[HSE06] orthorhombic MgTiMo2O6 (Imm2, no. 44): magnetic moment per atom = 0.0 μB/atom
[PBE] Na2(OH)I (Pnma): magnetic moment per atom = 0.0 μB/atom
[r2SCAN] monoclinic Li2ZnGeS4 (Pc, no. 7): magnetic moment per atom = 0.0 μB/atom
[r2SCAN] Zr2Al4C5 (R-3m): magnetic moment per atom = 0.0 μB/atom
[r2SCAN] La2YGe6 (Amm2): magnetic moment per atom = 0.0 μB/atom
[r2SCAN] BaAl2 (I41/amd): magnetic moment per atom = 0.3 μB/atom
[r²SCAN+rVV10] monoclinic Ta3I7 (C2/m, no. 12): magnetic moment per atom = 0.0 μB/atom
[r2SCAN] cubic SrIrP (P2_13, no. 198): magnetic moment per atom = 0.0 μB/atom
[r2SCAN] cubic PtSnTe (P2_13, no. 198): magnetic moment per atom = 0.0 μB/atom
[r²SCAN+U] rhombohedral LiMn2CrO6 (R3, no. 146): magnetic moment per atom = 0.9 μB/atom
[r2SCAN] PrAlSi2 (P-3m1) (remark: 4f moments left out): magnetic moment per atom = 0.0 μB/atom
[r²SCAN+rVV10] rhombohedral VReCl6 (R3, no. 146): magnetic moment per atom = 0.0 μB/atom
[r2SCAN] orthorhombic KNp2O7 (Cmcm, no. 63): magnetic moment per atom = 0.1 μB/atom
[r²SCAN+U] CaMo2O7 (Cmc21): magnetic moment per atom = 0.0 μB/atom
[r²SCAN+rVV10] tetragonal TlAg2PSe4 (I-42m, no. 121): magnetic moment per atom = 0.0 μB/atom
[r²SCAN+U] trigonal manganese selenite (P-31m, no. 162): magnetic moment per atom = 0.0 μB/atom